[HSE06 on r²SCAN geometries] a-Ga-Zn-O (cation ratio Ga:Zn = 1:2), Ga atom (bonded to 5 O; 3.88 Å from the defect) at interstitial H (charge +1; as a hydroxyl; nearest metals Ga at 2.4 Å, Zn at 2.4 Å, Zn at 2.5 Å, Zn at 2.9 Å and Zn at 3.0 Å) (remark: such values missed their lab check; a learned potential made the glass; includes a lasting rearrangement of the glass): C_Q(⁷¹Ga) = 28.3 MHz
[HSE06 on r²SCAN geometries] a-In-Ga-O (cation ratio In:Ga = 1:2), Ga atom (bonded to 4 O at 1.82 to 1.87 Å), quenched sample no. 4, free of defects (remark: such values missed their lab check; a learned potential made the glass): C_Q(⁷¹Ga) = -19.9 MHz
[DFT-r2SCAN] amorphous mixed oxide of indium, gallium and zinc in the atomic proportions 1:3:6, Ga atom (bonded to 5 O at 1.85 to 2.05 Å), quenched sample no. 5, free of defects (remark: such values missed their lab check; a learned potential made the glass): C_Q(⁷¹Ga) = -10.5 MHz, asymmetry parameter η of the electric field gradient tensor = 0.67
[DFT-r2SCAN] amorphous mixed oxide of indium, gallium and zinc in the atomic proportions 1:1:4, Ga atom (bonded to 4 O; 3.56 Å from the defect) at interstitial H (charge -1; as H on metal; nearest metals Zn at 1.6 Å, Zn at 1.8 Å, Zn at 2.7 Å, Zn at 3.0 Å and Ga at 3.1 Å) (remark: such values missed their lab check; a learned potential made the glass; usually not the lowest form at this charge): C_Q(⁷¹Ga) = -11.8 MHz, asymmetry parameter η of the electric field gradient tensor = 0.39